Relaxed structures from a DFT study of these cases:
- a Se vacancy with added 2 F near the interface of amorphous Al2O3 on monolayer WSe2
- a Se vacancy near the interface of amorphous Al2O3 on monolayer WSe2

They can include metastable forms and reference structures, such as a clean host or a free molecule. Learned potentials proposed many of the starting structures, and made any amorphous part.

A periodic cell (Al64F2H8O100Se31W16, charge +2), relaxed in r2SCAN+rVV10:
221
Lattice="13.1978 0 0 0 11.4296 0 0 0 19.3007" pbc="T T T"
Se 7.664 1.006 1.439
Se 10.972 1.009 1.356
Se 9.308 9.587 1.429
Se 12.641 9.577 1.433
Se 1.11 1.003 1.454
Se 4.359 1.017 1.483
Se 2.712 3.866 1.504
Se 6.026 3.867 1.502
Se 9.325 3.909 1.512
Se 12.588 3.934 1.525
Se 1.068 6.723 1.51
Se 4.367 6.706 1.492
Se 7.68 6.714 1.491
Se 10.977 6.743 1.525
Se 2.717 9.569 1.487
Se 6.018 9.571 1.46
W 9.345 0.077 3.047
W 12.627 0.069 3.037
W 6.009 0.053 3.125
W 10.961 2.87 3.087
W 4.38 8.626 3.141
W 7.687 8.633 3.134
W 10.967 8.672 3.13
W 2.72 0.05 3.154
W 1.026 2.903 3.151
W 4.372 2.923 3.167
W 7.711 2.891 3.15
W 2.721 5.758 3.174
W 6.019 5.768 3.166
W 9.324 5.798 3.189
W 12.625 5.799 3.205
W 1.047 8.64 3.158
F 11.043 0.966 4.157
Se 1.005 0.995 4.788
Se 4.378 1.001 4.819
Se 7.714 0.973 4.766
Se 2.694 3.843 4.833
Se 9.365 3.822 4.814
Se 12.561 3.814 4.826
Se 6.044 3.854 4.825
Se 1.076 6.737 4.845
Se 4.377 6.721 4.825
Se 7.669 6.744 4.835
Se 10.969 6.782 4.85
Se 2.727 9.572 4.811
Se 6.026 9.589 4.788
Se 9.335 9.657 4.763
Se 12.588 9.666 4.788
F 10.077 1.344 6.17
H 1.523 11.256 7.272
H 1.246 8.506 7.445
Al 10.362 0.514 7.598
H 9.412 6.337 7.576
O 12.143 0.555 7.748
O 9.568 10.274 7.713
O 6.849 9.261 7.829
O 1.321 10.48 7.818
O 1.256 2.084 7.896
O 9.332 5.453 7.942
H 7.321 8.41 7.865
O 1.202 7.696 7.98
O 6.727 6.067 8.105
O 4.106 7.452 8.098
O 6.466 0.356 8.246
O 6.967 3.33 8.347
O 11.624 3.328 8.319
O 11.901 6.037 8.26
O 12.004 8.982 8.267
O 4.158 1.876 8.394
Al 7.921 10.863 8.448
O 8.992 1.024 8.511
Al 12.817 2.112 8.477
O 4.272 4.661 8.518
Al 5.2 8.877 8.534
O 4.084 10.237 8.603
Al 5.263 3.226 8.744
Al 12.725 7.425 8.723
Al 12.82 10.567 8.698
Al 7.816 4.926 8.816
Al 10.808 4.783 8.856
Al 5.234 6.245 8.905
Al 4.927 0.349 8.982
Al 2.603 7.298 9.016
Al 10.457 9.516 9.045
Al 2.479 1.951 9.075
Al 8.166 2.325 9.211
Al 2.321 10.218 9.401
O 9.228 3.704 9.544
O 2.117 5.811 9.789
O 5.802 7.921 9.85
O 11.35 10.865 9.822
O 9.734 8.227 9.915
O 2.572 0.426 10.024
O 0.635 9.988 10.053
O 13.003 1.688 10.239
Al 3.422 4.579 10.157
O 2.79 8.597 10.225
O 8.222 10.409 10.156
O 2.314 3.147 10.398
O 5.154 3.3 10.548
O 13.086 7.364 10.49
O 4.975 0.537 10.728
O 7.575 1.702 10.709
O 7.461 4.972 10.657
O 10.548 5.488 10.653
O 4.74 5.832 10.651
Al 0.852 5.94 11.105
Al 11.804 0.634 11.162
Al 8.441 8.902 11.154
Al 9.117 4.438 11.263
O 13.128 4.407 11.281
Al 10.629 7.231 11.315
Al 13.036 9.201 11.437
Al 8.425 0.236 11.476
Al 0.757 2.737 11.51
Al 5.633 7.618 11.54
Al 5.973 1.741 11.588
Al 5.868 4.681 11.592
Al 3.394 0.516 11.671
O 10.103 0.877 11.71
O 11.356 8.795 11.871
O 8.973 7.377 11.969
Al 2.855 8.559 12.018
O 6.795 8.857 12.052
O 10.311 3.435 12.173
Al 11.606 4.666 12.209
O 12.556 10.806 12.283
O 1.926 6.162 12.438
O 3.473 10.269 12.411
O 8.946 10.022 12.544
O 6.929 0.351 12.599
O 1.767 0.945 12.56
O 6.317 6.29 12.648
O 1.18 8.787 12.574
O 12.447 1.813 12.674
O 6.466 3.235 12.665
O 11.537 6.401 12.71
O 4.266 7.729 12.672
O 4.216 1.812 12.799
O 1.69 3.404 13.061
O 4.391 4.709 13.06
O 8.62 5.054 13.13
Al 10.475 1.878 13.249
Al 7.982 6.699 13.169
Al 10.684 9.927 13.161
Al 0.212 0.454 13.49
Al 7.269 9.608 13.625
Al 2.524 5.072 13.697
O 8.613 2.152 13.822
Al 4.893 6.407 13.834
Al 2.644 1.899 13.891
Al 5.084 3.16 13.944
Al 7.811 3.709 13.868
O 12.101 4.225 13.864
O 10.697 0.019 14.103
Al 3.838 10.303 14.138
Al 7.392 0.941 14.173
Al 11.689 7.024 14.332
Al 1.065 8.92 14.309
Al 0.383 3.496 14.359
O 7.792 7.971 14.384
O 10.842 8.629 14.468
O 5.468 9.897 14.646
O 0.386 10.497 14.747
O 7.817 10.816 14.841
O 3.231 0.395 14.87
O 0.837 1.813 14.868
O 6.451 4.257 14.883
O 3.447 6.147 14.856
O 2.763 9.044 14.878
O 6.025 1.753 14.96
O 10.875 2.267 15.026
O 3.552 3.13 14.976
O 1.298 4.86 15.033
O 0.104 7.598 14.988
Al 11.117 4.014 15.361
O 11.018 5.902 15.544
O 5.741 6.89 15.489
Al 10.531 0.593 15.777
O 9.336 4.146 15.988
Al 7.456 7.584 16.125
Al 10.455 8.89 16.201
O 12.711 3.559 16.29
Al 4.284 6.38 16.369
Al 5.661 10.101 16.418
O 8.858 1.148 16.462
Al 3.116 0.471 16.637
O 12.136 0.459 16.595
Al 0.169 1.782 16.625
Al 6.523 4.656 16.58
O 9.298 7.655 16.609
O 9.82 10.425 16.622
Al 0.096 10.513 16.567
Al 8.129 10.859 16.586
Al 5.978 1.718 16.728
Al 3.521 3.443 16.729
Al 0.796 4.788 16.71
Al 9.558 5.886 16.719
Al 2.926 8.909 16.687
Al 0.084 7.757 16.804
O 7.665 5.927 16.943
O 7.066 9.163 16.871
Al 8.87 2.776 17.027
O 4.751 4.747 17.025
O 12.05 9.018 16.962
O 3.965 10.338 17
O 6.486 0.104 17.135
O 1.413 0.46 17.095
O 1.245 9.119 17.07
O 4.222 1.827 17.194
O 7.057 3.058 17.296
O 1.956 3.663 17.416
O 3.631 7.547 17.406
O 0.255 6.215 17.521
H 11.357 5.726 18.149
O 10.157 2.828 18.24
O 10.429 5.453 18.217
H 11.774 2.355 18.337
H 10.361 3.798 18.348
O 12.764 2.142 18.415
H 13.193 2.953 18.724

A periodic cell (Al64F2H8O100Se31W16, charge +2), relaxed in r2SCAN+rVV10:
221
Lattice="13.1978 0 0 0 11.4296 0 0 0 19.3007" pbc="T T T"
Se 6.53 0.794 1.441
Se 9.858 0.808 1.352
Se 8.189 9.346 1.418
Se 3.259 0.797 1.512
Se 13.178 0.752 1.517
Se 4.904 3.645 1.521
Se 8.24 3.666 1.468
Se 3.265 6.493 1.508
Se 6.562 6.489 1.514
Se 9.842 6.52 1.519
Se 13.157 6.496 1.535
Se 1.615 9.356 1.53
Se 4.898 9.356 1.502
Se 11.54 9.378 1.46
Se 1.606 3.656 1.569
Se 11.521 3.693 1.563
W 8.206 11.262 3.025
W 6.604 2.694 3.146
W 9.862 2.671 3.097
W 9.871 8.467 3.13
W 11.458 11.287 3.086
W 13.13 2.65 3.207
W 3.256 2.683 3.207
W 4.915 5.547 3.19
W 8.213 5.526 3.188
W 1.634 5.58 3.211
W 11.471 5.6 3.206
W 3.264 8.386 3.183
W 6.571 8.424 3.151
W 13.135 8.395 3.183
W 1.638 11.276 3.196
W 4.923 11.271 3.166
F 9.763 0.742 4.156
Se 13.097 0.747 4.814
Se 6.642 0.78 4.79
Se 4.951 3.627 4.845
Se 8.261 3.587 4.837
Se 11.455 3.631 4.832
Se 6.576 6.518 4.843
Se 9.829 6.569 4.841
Se 1.608 9.349 4.829
Se 4.931 9.364 4.833
Se 8.232 9.44 4.776
Se 11.472 9.438 4.811
Se 3.287 0.784 4.872
Se 1.593 3.641 4.87
Se 3.283 6.501 4.88
Se 13.141 6.51 4.875
F 10.654 1.335 6.141
H 1.928 11.167 7.345
H 1.547 8.547 7.494
Al 10.707 0.523 7.603
H 9.728 6.342 7.577
O 9.895 10.296 7.71
O 12.482 0.561 7.836
H 7.617 8.422 7.839
O 7.144 9.274 7.829
O 1.569 2.088 7.911
O 1.495 7.681 7.942
O 1.675 10.441 7.932
O 9.639 5.463 7.953
O 7.037 6.107 8.123
O 4.42 7.457 8.095
O 6.76 0.356 8.272
O 7.289 3.36 8.336
O 12.189 6.067 8.271
O 12.338 9.024 8.305
O 9.284 1.077 8.407
O 4.47 1.871 8.398
O 11.949 3.348 8.356
Al 8.235 10.892 8.435
Al 13.14 2.136 8.521
O 4.594 4.659 8.483
Al 5.513 8.876 8.553
Al 5.584 3.223 8.723
Al 13.028 7.447 8.723
O 4.397 10.217 8.725
Al 8.122 4.959 8.823
Al 13.167 10.589 8.776
Al 11.116 4.799 8.869
Al 5.538 6.256 8.923
Al 5.231 0.352 9.029
Al 2.897 7.27 8.973
Al 2.793 1.938 9.086
Al 10.779 9.555 9.063
Al 8.498 2.36 9.192
O 9.545 3.735 9.563
Al 2.661 10.182 9.559
O 2.397 5.772 9.737
O 6.097 7.925 9.881
O 10.052 8.268 9.927
O 11.663 10.889 9.878
O 2.892 0.442 10.058
Al 3.732 4.561 10.105
O 8.568 10.468 10.15
O 0.951 10.022 10.152
O 0.13 1.71 10.279
O 3.033 8.476 10.279
O 2.635 3.149 10.403
O 5.486 3.328 10.53
O 0.187 7.368 10.491
O 4.983 5.827 10.635
O 7.909 1.744 10.692
O 7.765 5.016 10.655
O 10.86 5.533 10.673
O 5.299 0.608 10.756
Al 1.139 5.933 11.035
Al 12.107 0.688 11.197
Al 8.775 8.973 11.17
O 0.251 4.428 11.312
Al 9.42 4.487 11.272
Al 10.941 7.283 11.327
Al 8.744 0.29 11.487
Al 0.13 9.263 11.509
Al 6.309 1.813 11.572
Al 1.105 2.729 11.551
Al 6.162 4.747 11.572
Al 5.931 7.771 11.586
Al 3.716 0.57 11.701
O 10.41 0.944 11.731
O 11.653 8.848 11.896
O 9.286 7.449 11.987
Al 2.962 8.061 12.051
O 7.112 8.974 12.057
O 10.61 3.497 12.193
Al 11.909 4.724 12.216
O 2.299 6.315 12.35
O 3.749 10.377 12.409
O 12.832 10.86 12.356
O 2.023 1.099 12.547
O 7.252 0.434 12.607
O 6.626 6.379 12.622
O 1.446 8.802 12.635
O 9.267 10.102 12.555
O 12.723 1.875 12.703
O 6.771 3.307 12.658
O 11.857 6.466 12.726
O 4.57 7.775 12.719
O 4.502 1.909 12.817
O 2.012 3.534 13.072
O 4.699 4.784 13.06
O 8.921 5.127 13.131
Al 8.288 6.771 13.175
Al 11.006 10.025 13.179
Al 10.781 1.952 13.277
Al 0.501 0.555 13.532
Al 7.567 9.7 13.644
Al 2.867 5.139 13.697
O 8.917 2.24 13.847
Al 2.95 1.98 13.908
Al 5.382 3.221 13.935
Al 8.104 3.789 13.865
O 12.402 4.295 13.866
Al 5.245 6.453 13.855
O 10.988 0.112 14.142
Al 4.125 10.352 14.09
Al 7.699 1.027 14.182
Al 12.003 7.126 14.339
Al 0.697 3.614 14.376
O 8.085 8.049 14.388
Al 1.371 9.045 14.356
O 11.157 8.73 14.489
O 5.767 9.977 14.641
O 3.767 6.228 14.846
O 0.695 10.62 14.79
O 3.518 0.465 14.873
O 1.149 1.93 14.885
O 6.746 4.36 14.869
O 3.065 9.121 14.912
O 8.124 10.905 14.857
O 6.328 1.846 14.959
O 3.853 3.229 14.982
O 1.596 5.013 15.003
O 0.406 7.714 15.023
O 11.178 2.364 15.056
Al 11.42 4.113 15.364
O 11.33 6 15.544
O 6.058 6.952 15.511
Al 10.835 0.701 15.814
O 9.652 4.252 16.007
Al 7.772 7.679 16.138
Al 10.768 9 16.22
O 13.033 3.69 16.274
Al 4.578 6.475 16.375
Al 5.96 10.2 16.408
O 9.158 1.251 16.489
Al 3.417 0.562 16.637
O 12.445 0.593 16.642
Al 6.82 4.775 16.567
O 9.611 7.759 16.618
Al 0.405 10.644 16.612
Al 8.431 10.959 16.602
Al 6.275 1.815 16.728
Al 0.482 1.924 16.66
Al 3.832 3.536 16.736
Al 1.116 4.923 16.693
Al 9.881 5.99 16.73
Al 3.233 9.013 16.71
O 10.123 10.528 16.654
Al 0.393 7.883 16.833
O 7.362 9.257 16.874
Al 9.149 2.887 17.037
O 5.051 4.845 17.028
O 7.986 6.022 16.955
O 12.358 9.142 16.994
O 4.272 10.437 17.021
O 6.786 0.202 17.131
O 1.718 0.592 17.129
O 1.554 9.245 17.099
O 4.524 1.92 17.196
O 7.339 3.167 17.281
O 2.259 3.776 17.39
O 3.926 7.637 17.414
O 0.585 6.335 17.533
H 11.719 5.834 18.138
O 10.785 5.585 18.221
O 10.372 2.967 18.301
O 13.02 2.36 18.429
H 12.023 2.522 18.354
H 10.592 3.933 18.393
H 0.22 3.178 18.759

A periodic cell (Al64F2H8O100Se31W16), relaxed in r2SCAN+rVV10:
221
Lattice="13.1978 0 0 0 11.4296 0 0 0 19.3007" pbc="T T T"
Se 10.94 1.082 1.339
Se 1.084 1.073 1.433
Se 7.634 1.087 1.405
Se 5.982 9.65 1.429
Se 9.274 9.666 1.397
Se 12.614 9.661 1.402
Se 4.331 1.093 1.45
Se 2.688 3.949 1.468
Se 5.992 3.945 1.467
Se 9.286 3.981 1.469
Se 12.568 4.011 1.485
Se 1.038 6.805 1.486
Se 4.343 6.781 1.456
Se 7.651 6.792 1.454
Se 10.944 6.827 1.487
Se 2.69 9.656 1.453
W 9.311 0.15 3.02
W 12.588 0.145 3.016
W 2.693 0.134 3.129
W 5.992 0.137 3.093
W 1.018 2.982 3.117
W 4.338 2.987 3.133
W 7.665 2.975 3.117
W 10.933 2.96 3.052
W 2.698 5.845 3.141
W 6.002 5.852 3.133
W 9.296 5.859 3.148
W 1.031 8.73 3.125
W 4.341 8.694 3.108
W 7.649 8.715 3.097
W 10.941 8.76 3.096
W 12.577 5.871 3.166
F 11.004 1.059 4.135
Se 7.68 1.057 4.741
Se 9.298 9.73 4.731
Se 0.977 1.076 4.761
Se 4.354 1.079 4.793
Se 2.67 3.925 4.802
Se 6.01 3.932 4.794
Se 9.33 3.896 4.782
Se 12.537 3.892 4.789
Se 1.043 6.818 4.796
Se 4.353 6.799 4.797
Se 7.647 6.824 4.8
Se 10.93 6.861 4.811
Se 2.7 9.655 4.788
Se 5.991 9.666 4.756
Se 12.559 9.743 4.762
F 10.067 1.345 6.183
H 1.324 7.635 7.062
H 1.495 11.405 7.342
H 9.436 6.26 7.5
Al 10.372 0.518 7.596
O 9.581 10.268 7.731
O 12.147 0.537 7.76
H 7.346 8.426 7.812
O 6.864 9.272 7.827
O 1.337 10.578 7.826
O 1.265 2.072 7.922
O 9.354 5.413 7.944
O 1.234 7.635 8.027
O 6.756 6.054 8.128
O 4.123 7.431 8.117
O 6.492 0.37 8.289
O 11.61 3.274 8.348
O 11.921 6.025 8.301
O 12.022 8.96 8.269
O 4.167 1.865 8.417
O 6.973 3.316 8.363
O 9.015 1.005 8.547
Al 12.816 2.098 8.481
O 4.291 4.654 8.541
Al 5.219 8.865 8.523
Al 7.939 10.854 8.453
O 4.108 10.227 8.604
Al 5.273 3.214 8.741
Al 12.744 7.409 8.727
Al 12.851 10.543 8.671
Al 10.842 4.749 8.837
Al 7.842 4.906 8.822
Al 5.26 6.231 8.908
Al 4.942 0.338 8.992
Al 10.484 9.499 9.039
Al 2.486 1.931 9.093
Al 2.635 7.269 9.056
Al 8.168 2.304 9.217
Al 2.327 10.21 9.357
O 9.216 3.688 9.559
O 5.825 7.928 9.85
O 11.382 10.831 9.835
O 2.179 5.786 9.859
O 9.743 8.227 9.924
O 2.593 0.402 10.037
O 0.655 9.963 10.042
Al 3.474 4.544 10.195
O 2.811 8.596 10.228
O 8.212 10.398 10.169
O 13.027 1.669 10.255
O 2.337 3.122 10.423
O 13.144 7.362 10.493
O 5.153 3.304 10.56
O 4.99 0.532 10.742
O 7.587 1.698 10.73
O 7.475 4.968 10.675
O 10.556 5.467 10.664
O 4.788 5.838 10.666
Al 0.875 5.924 11.122
Al 8.444 8.889 11.15
Al 11.824 0.608 11.153
Al 9.128 4.413 11.26
O 13.142 4.394 11.282
Al 10.628 7.215 11.309
Al 13.058 9.18 11.422
Al 8.437 0.223 11.477
Al 0.767 2.729 11.506
Al 5.639 7.586 11.53
Al 5.989 1.727 11.606
Al 5.901 4.673 11.602
Al 3.407 0.504 11.676
O 10.12 0.853 11.71
O 11.379 8.769 11.869
O 8.98 7.365 11.972
Al 2.881 8.582 12.014
O 6.801 8.83 12.06
O 10.321 3.416 12.177
Al 11.612 4.655 12.196
O 12.567 10.782 12.289
O 3.507 10.266 12.428
O 1.904 6.145 12.485
O 8.96 10.002 12.545
O 6.941 0.329 12.611
O 1.786 0.913 12.58
O 1.206 8.79 12.573
O 12.458 1.793 12.687
O 6.48 3.225 12.678
O 6.325 6.274 12.668
O 11.551 6.389 12.703
O 4.27 7.714 12.666
O 4.229 1.801 12.81
O 1.697 3.38 13.067
O 4.392 4.697 13.06
O 8.632 5.043 13.142
Al 10.707 9.914 13.149
Al 10.492 1.859 13.242
Al 7.992 6.685 13.171
Al 0.225 0.434 13.494
Al 7.285 9.593 13.622
Al 2.527 5.05 13.711
O 8.622 2.134 13.813
Al 4.893 6.397 13.835
Al 2.651 1.883 13.903
Al 5.096 3.15 13.948
Al 7.837 3.7 13.899
O 12.111 4.212 13.852
O 10.707 -0.001 14.102
Al 7.411 0.923 14.184
Al 3.853 10.296 14.156
Al 11.7 7.012 14.322
Al 1.081 8.904 14.307
Al 0.384 3.474 14.362
O 7.801 7.957 14.386
O 10.852 8.616 14.461
O 5.478 9.883 14.661
O 0.401 10.48 14.749
O 7.831 10.793 14.842
O 3.246 0.385 14.888
O 0.855 1.798 14.878
O 6.451 4.245 14.89
O 3.454 6.13 14.862
O 2.776 9.033 14.885
O 6.041 1.738 14.965
O 10.877 2.253 15.016
O 3.564 3.119 14.978
O 1.306 4.835 15.038
O 0.113 7.585 14.981
Al 11.117 3.998 15.343
O 11.012 5.885 15.518
O 5.742 6.885 15.49
Al 10.544 0.583 15.772
O 9.308 4.131 15.93
Al 7.462 7.571 16.124
Al 10.464 8.879 16.194
O 12.707 3.546 16.268
O 8.856 1.132 16.437
Al 4.29 6.366 16.372
Al 5.67 10.083 16.432
O 12.153 0.452 16.58
Al 0.193 1.781 16.646
Al 6.525 4.639 16.589
O 9.306 7.641 16.595
O 9.832 10.414 16.619
Al 0.106 10.504 16.57
Al 8.139 10.842 16.589
Al 3.126 0.455 16.656
Al 5.989 1.701 16.734
Al 3.525 3.42 16.732
Al 0.793 4.757 16.711
Al 9.558 5.871 16.695
Al 2.933 8.898 16.696
Al 0.093 7.743 16.802
O 7.67 5.913 16.928
O 12.059 9.004 16.949
O 7.08 9.147 16.872
Al 8.876 2.763 17
O 4.75 4.731 17.024
O 3.974 10.322 17.007
O 6.497 0.087 17.132
O 1.423 0.438 17.1
O 1.25 9.104 17.063
O 4.236 1.812 17.192
O 7.067 3.043 17.287
O 1.939 3.595 17.383
O 3.635 7.533 17.402
O 0.267 6.196 17.499
O 10.189 2.812 18.166
O 10.429 5.416 18.171
H 11.35 5.715 18.151
H 11.739 2.326 18.306
H 10.381 3.779 18.311
O 12.736 2.125 18.395
H 13.131 2.908 18.807

A periodic cell (Al64F2H8O100Se31W16, charge -1, net moment 1 μB), relaxed in r2SCAN+rVV10:
221
Lattice="13.1978 0 0 0 11.4296 0 0 0 19.3007" pbc="T T T"
Se 12.797 9.869 1.322
Se 11.142 1.311 1.426
Se 1.32 1.367 1.364
Se 4.542 1.37 1.411
Se 7.828 1.363 1.396
Se 2.87 4.215 1.436
Se 6.176 4.225 1.434
Se 1.225 7.043 1.435
Se 4.532 7.055 1.421
Se 7.828 7.086 1.42
Se 11.124 7.085 1.437
Se 2.885 9.92 1.41
Se 6.182 9.929 1.407
Se 9.462 9.963 1.395
Se 9.456 4.238 1.456
Se 12.728 4.222 1.458
W 12.886 0.341 2.934
W 2.897 0.412 3.074
W 6.18 0.417 3.069
W 9.468 0.438 3.056
W 1.208 3.242 3.09
W 11.073 3.223 3.074
W 4.525 3.262 3.098
W 7.827 3.258 3.099
W 2.887 6.112 3.102
W 6.185 6.131 3.101
W 9.468 6.144 3.099
W 12.757 6.113 3.113
W 1.214 8.973 3.063
W 4.535 8.967 3.071
W 7.844 9 3.082
W 11.131 9.019 3.061
F 10.854 1.487 4.273
Se 1.173 1.326 4.723
Se 7.826 1.348 4.748
Se 9.472 4.231 4.75
Se 1.22 7.079 4.742
Se 2.878 9.923 4.728
Se 6.177 9.946 4.726
Se 9.509 9.995 4.733
Se 12.757 9.997 4.714
Se 4.532 1.353 4.758
Se 2.856 4.197 4.765
Se 6.177 4.219 4.768
Se 12.721 4.15 4.761
Se 4.537 7.077 4.761
Se 7.829 7.104 4.769
Se 11.118 7.117 4.759
F 10.015 2.13 6.374
H 1.221 7.52 7.047
H 1.53 11.103 7.096
H 9.334 6.204 7.56
H 7.238 8.645 7.596
O 9.229 9.794 7.733
O 12.159 0.635 7.812
Al 10.584 1.528 7.81
O 6.622 9.365 7.804
O 1.29 10.52 7.824
O 1.326 2.255 8.009
O 9.28 5.348 7.994
O 1.123 7.499 8.015
O 4.021 7.367 8.13
O 6.658 5.908 8.155
O 11.954 8.874 8.198
O 6.874 3.224 8.317
O 4.17 1.792 8.444
O 11.904 5.818 8.36
Al 7.97 10.751 8.448
O 6.644 0.525 8.483
O 9.131 0.89 8.515
O 11.456 3.018 8.458
Al 5.098 8.797 8.541
Al 12.947 2.076 8.602
O 4.171 4.6 8.592
O 4.096 10.239 8.633
Al 12.755 10.486 8.608
Al 12.626 7.303 8.704
Al 5.197 3.196 8.759
Al 7.763 4.762 8.823
Al 10.719 4.643 8.893
Al 5.178 6.173 8.923
Al 10.386 9.427 8.934
Al 5.002 0.309 9.027
Al 7.94 2.024 9.101
Al 2.525 7.218 9.055
Al 2.522 1.909 9.158
Al 2.272 10.197 9.356
O 9.105 3.505 9.491
O 5.746 7.85 9.841
O 11.341 10.729 9.8
O 2.095 5.755 9.907
O 9.808 8.174 9.997
O 0.592 9.891 9.981
O 2.532 0.37 10.077
O 2.762 8.568 10.206
O 8.16 10.336 10.21
O 13.024 1.609 10.326
Al 3.391 4.529 10.257
O 2.338 3.069 10.519
O 13.005 7.287 10.49
O 5.15 3.226 10.576
O 7.436 4.857 10.683
O 10.472 5.33 10.675
O 4.742 5.766 10.695
O 4.96 0.483 10.772
O 7.596 1.651 10.775
Al 11.79 0.484 11.134
Al 9.055 4.215 11.219
Al 0.769 5.862 11.152
Al 8.442 8.816 11.16
O 13.08 4.297 11.293
Al 10.622 7.149 11.327
Al 13.006 9.144 11.403
Al 8.404 0.152 11.503
Al 5.603 7.503 11.528
Al 5.981 1.671 11.627
Al 0.75 2.644 11.592
Al 5.869 4.59 11.618
Al 3.374 0.47 11.702
O 10.107 0.732 11.736
O 8.963 7.289 11.994
Al 2.852 8.557 11.995
O 11.372 8.707 11.988
O 6.769 8.739 12.056
O 10.27 3.287 12.167
Al 11.539 4.548 12.204
O 12.626 10.75 12.235
O 3.465 10.224 12.438
O 1.809 6.052 12.51
O 1.172 8.717 12.545
O 6.899 0.257 12.628
O 1.748 0.887 12.6
O 8.901 9.915 12.588
O 12.421 1.732 12.748
O 6.444 3.153 12.711
O 6.285 6.195 12.675
O 11.518 6.289 12.698
O 4.218 7.648 12.65
O 4.183 1.743 12.844
O 1.644 3.324 13.12
O 4.342 4.625 13.074
O 8.596 4.945 13.164
Al 7.963 6.587 13.172
Al 10.604 9.787 13.228
Al 10.476 1.756 13.255
Al 0.19 0.363 13.503
Al 7.24 9.497 13.63
Al 2.456 4.982 13.738
O 8.581 2.04 13.827
Al 4.838 6.325 13.831
Al 2.606 1.824 13.946
Al 7.81 3.618 13.949
O 12.041 4.128 13.864
Al 5.054 3.081 13.97
O 10.698 11.32 14.13
Al 7.365 0.839 14.206
Al 3.804 10.229 14.169
Al 11.64 6.922 14.323
Al 1.027 8.825 14.286
Al 0.315 3.401 14.405
O 7.752 7.86 14.394
O 10.76 8.5 14.516
O 5.429 9.799 14.662
O 0.353 10.403 14.747
O 3.199 0.311 14.908
O 0.831 1.732 14.918
O 6.401 4.16 14.917
O 3.396 6.068 14.86
O 2.723 8.959 14.874
O 7.781 10.703 14.859
O 5.995 1.653 14.987
O 10.823 2.162 15.031
O 3.525 3.054 15.008
O 0.051 7.515 14.974
O 1.243 4.773 15.07
Al 11.048 3.911 15.355
O 10.936 5.797 15.509
O 5.685 6.807 15.493
Al 10.506 0.5 15.798
O 9.232 4.037 15.93
Al 7.407 7.483 16.133
Al 10.408 8.786 16.247
O 12.644 3.473 16.268
Al 4.235 6.285 16.373
Al 5.624 9.998 16.435
O 8.806 1.048 16.453
O 12.118 0.386 16.602
Al 6.465 4.551 16.617
O 9.242 7.557 16.633
O 9.785 10.333 16.639
Al 0.064 10.431 16.58
Al 8.091 10.758 16.608
Al 3.079 0.368 16.678
Al 0.171 1.716 16.685
Al 0.728 4.677 16.738
Al 9.5 5.789 16.705
Al 2.881 8.815 16.687
Al 5.934 1.614 16.755
Al 3.467 3.335 16.762
Al 0.046 7.671 16.802
O 7.611 5.826 16.939
O 7.027 9.061 16.877
Al 8.814 2.677 17.026
O 4.686 4.653 17.039
O 12.014 8.929 16.962
O 3.928 10.233 17.001
O 6.446 0 17.142
O 1.38 0.349 17.12
O 1.204 9.027 17.053
O 4.181 1.726 17.209
O 7.006 2.956 17.309
O 1.864 3.484 17.384
O 3.571 7.447 17.396
O 0.208 6.126 17.504
H 11.328 5.667 18.136
O 10.131 2.75 18.172
O 10.414 5.351 18.151
H 11.697 2.264 18.323
H 10.335 3.713 18.318
O 12.696 2.091 18.404
H 13.071 2.861 18.86
